crystal  case  functional  remark  isotropic ¹¹B hyperfine coupling a [MHz]  axial ¹¹B hyperfine coupling b (A∥ = a + 2b) [MHz]
hexagonal boron nitride  N_B–Mg_B center, at the measured lattice, charge +2, spin 1/2, about C1 symmetry, nucleus: B with 3 N at 1.43 to 1.46 Å, 1.43 Å from the atom with the most spin  r2SCAN on HSE06 geometries  in a test radical the isotropic part was over 25% off the all-electron value  -17.3  5.00